Simulation summary

* Al$_3$PSb$_2$ [Imm2, #44]: DFT-PBEsol volume 25.9 Å³ per atom
* Al$_3$Ga$_2$Hf [P$\bar{4}$m2, #115]: DFT-r2SCAN volume 17.7 Å³ per atom
* ordered Sn$_{0.25}$Si$_{0.75}$ [P$\bar{6}$m2, #187], +0.5% uniaxial strain along [0001]: DFT-PBEsol volume 23.3 Å³ per atom
* Sr2N2H [C2/c]: DFT-PBEsol volume 17.5 Å³ per atom
* CdSnTeO6 [P312]: DFT (LDA) volume 12.3 Å³ per atom
* Ge$_5$HfN$_8$ [I$\bar{4}$, #82]: MS-PBEl volume 12.0 Å³ per atom
* AlSe [R-3m]: DFT (LDA) volume 24.1 Å³ per atom
* Hg$_3$Ni$_2$Zr [P6/mmm, #191]: DFT (LDA) volume 17.7 Å³ per atom